Q: What does r²SCAN give for Ca2Pd4AuSn3 in P-4m2?
A: The dNN(Pd–Sn) is 2.58 Å, the dNN(Pd–Au) is 2.76 Å and the dNN(Ca–Pd) is 3.18 Å.

Task: estimate the r²SCAN result for LiSr2IO6 in #225.
Answer: dNN(I–O) 1.87 Å, dNN(Li–O) 2.08 Å and dNN(Sr–O) 2.80 Å

Q: What does r2SCAN+rVV10 give for Na3Tl3PbCl8 in #166?
A: The dNN(Na–Cl) is 2.81 Å, the dNN(Pb–Cl) is 2.88 Å and the dNN(Tl–Cl) is 3.18 Å.

Q: What does r²SCAN give for LaPd2GaGe in #129?
A: The dNN(Pd–Ge) is 2.48 Å, the dNN(Pd–Ga) is 2.55 Å and the dNN(La–Ge) is 3.32 Å.

Task: estimate the r2SCAN+U result for CsNiRhF6 in #149.
Answer: dNN(Rh–F) 1.99 Å, dNN(Ni–F) 2.02 Å and dNN(Cs–F) 2.95 Å

Task: estimate the r2SCAN+U+rVV10 result for Cu2CoBr6 in Ibam.
Answer: dNN(Cu–Br) 2.37 Å and dNN(Co–Br) 2.43 Å

Q: What does r²SCAN give for Ti2TaNb5 in #139?
A: The nearest-neighbour Nb–Nb distance is 2.85 Å, the dNN(Ta–Nb) is 2.85 Å and the dNN(Ti–Nb) is 2.85 Å.

Q: What does r2SCAN+rVV10 give for InTi3Te6 in #11?
A: The dNN(Ti–Te) is 2.71 Å and the dNN(In–Te) is 3.16 Å.

Task: estimate the r²SCAN result for Y4IrAg3 in #123.
Answer: dNN(Y–Ir) 2.99 Å and dNN(Y–Ag) 3.11 Å

Task: estimate the r²SCAN result for HfAu5 in #65.
Answer: nearest-neighbour Au–Au distance 2.84 Å and dNN(Hf–Au) 2.85 Å

Task: estimate the r²SCAN result for Ba2Ga5Sn3 in C2/c.
Answer: nearest-neighbour Ga–Ga distance 2.62 Å, dNN(Ga–Sn) 2.74 Å and dNN(Ba–Ga) 3.52 Å

Task: estimate the r²SCAN result for Y2MnIr2 in Immm.
Answer: dNN(Mn–Ir) 2.62 Å and dNN(Y–Ir) 2.92 Å

Task: estimate the r²SCAN result for Tl2AgNp3O12 in #166.
Answer: dNN(Np–O) 1.82 Å, dNN(Ag–O) 2.71 Å and dNN(Tl–O) 2.76 Å

Q: What does r²SCAN give for ScPtAg2 in #139?
A: The nearest-neighbour Ag–Ag distance is 2.76 Å and the dNN(Sc–Pt) is 2.76 Å.

Task: estimate the r2SCAN+rVV10 result for LiAg2NbSe4 in #111.
Answer: dNN(Nb–Se) 2.45 Å, dNN(Li–Se) 2.54 Å and dNN(Ag–Se) 2.62 Å

Q: What does r²SCAN give for LaAgW2O8 in #12?
A: The dNN(W–O) is 1.77 Å, the dNN(Ag–O) is 2.35 Å and the dNN(La–O) is 2.41 Å.